Simulation summary

r²SCAN predicts that the complex formed by a vacancy on the O sublattice and H at an interstitial site in hafnon (HfSiO₄) (q = -2, point group C1) has a smallest bond length r(H–Hf) at the defect centre (96-site cell, one-point Brillouin-zone sampling) of 1.854 angstrom and a total spin magnetic moment of 1 Bohr magnetons.